Calculated properties

compound; space group; case; method; remark; result
TlHF2; R-3m; -; LDA; -; "mean electronic dielectric constant ε∞ 2.440; static refractive index n(0) averaged over directions 1.562; double refraction (ne − no) -0.036"
PbMg4SiO8; P3m1; -; PBEsol; doubtful: the cell is unstable against strain in DFT; "single-crystal elastic constant C11 130.9 GPa; single-crystal elastic constant C12 80.58 GPa; single-crystal elastic constant C13 59.01 GPa; single-crystal elastic constant C33 280.1 GPa; single-crystal elastic constant C44 19.95 GPa"
Sr3GeO5; P-43m; at 20 GPa; r²SCAN; -; V/N 14.3 Å^3/atom
CaIn2TiO6; R3; at 6 GPa; DD-r2SCANH; -; calculated min. direct gap 5.465 eV